First-principles data

r2SCAN meta-GGA predicts that a neutral vacancy on the Zr sublattice in Zr3PdNiCuAl3 (P-6, #174) (supercell size: 27 atoms) has a density of states within about 0.4 eV of the Fermi level of 0.636 states/eV per atom. r2SCAN meta-GGA gives a substitutional Al impurity at the Sn site (4-fold site) in MgIr2Sn2 (P2/c, #13) (1/12 substitution) a density of states within about 0.4 eV of the Fermi level of 0.359 states/eV per atom. r2SCAN meta-GGA gives neutral antisite In on the Au sublattice in AuCu2In (I-4m2, #119) (supercell size: 36 atoms) a density of states within about 0.4 eV of the Fermi level of 0.248 states/eV per atom. HSE06 hybrid DFT gives a substitutional Li impurity at the Ga site (9-fold site) in Nb5Ga4 (P63/mcm, #193) (1/16 substitution) a density of states within about 0.4 eV of the Fermi level of 0.377 states/eV per atom. r2SCAN meta-GGA gives neutral interstitial Y in Y8SbAs3Te4 (R-3m, #166) (supercell size: 32 atoms) a density of states within about 0.4 eV of the Fermi level of 0.454 states/eV per atom. rVV10 gives a neutral vacancy on the S sublattice (site 5 of 8) in Ta2WVS8 (P3m1, #156) (supercell size: 36 atoms) a density of states within about 0.4 eV of the Fermi level of 0.505 states/eV per atom, a spin polarisation near the Fermi level of 6.13 %, a net spin moment of the cell of 1.538 μB and a largest spin moment on one atom of 0.447 μB. DFT (PBEsol) gives Si substituting for Ga (4-fold site) in Ca2TaIr4Ga3 (C222) (1 in 9) (remark: doubtful: it relaxed to a cell whose proportions differ from the given one's by over 8%) a density of states within about 0.4 eV of the Fermi level of 0.503 states/eV per atom. r2SCAN+rVV10+SOC gives IrGe4 (P3121, #152) a density of states within about 0.4 eV of the Fermi level of 0.215 states/eV per atom. DFT (PBEsol) predicts that a substitutional Pb impurity at the Al site in Hf2ZrAl (P4/mmm, #123) (1/8 substitution) has a density of states within about 0.4 eV of the Fermi level of 0.835 states/eV per atom. DFT (PBEsol) gives LaAu9Bi2 (C2/m, #12) a density of states within about 0.4 eV of the Fermi level of 0.426 states/eV per atom. DFT (PBEsol) gives Y2CuO4 (I4/mmm, #139) a density of states within about 0.4 eV of the Fermi level of 0.114 states/eV per atom. HSE06 hybrid DFT gives a neutral vacancy on the Ni sublattice (site 3 of 3) in Y4Ni3Bi8 (P-4m2, #115) (supercell size: 30 atoms) a density of states within about 0.4 eV of the Fermi level of 0.461 states/eV per atom. DFT-LDA gives Ge substituting for Al (site 1 of 2) in Al (P4132) (1 in 40) (remark: doubtful) a density of states within about 0.4 eV of the Fermi level of 0.388 states/eV per atom. HSEsol predicts that Ag substituting for Au (next to 6 Al) in Sr2Au5Al5 (Pmmm) (1 in 10) has a density of states within about 0.4 eV of the Fermi level of 0.309 states/eV per atom. r2SCAN+SOC gives NbIr3 (Pm-3m) a density of states within about 0.4 eV of the Fermi level of 0.397 states/eV per atom. TPSS gives a neutral Te vacancy in Zr3Te2 (I4/mmm) (25-atom cell) a density of states within about 0.4 eV of the Fermi level of 0.796 states/eV per atom.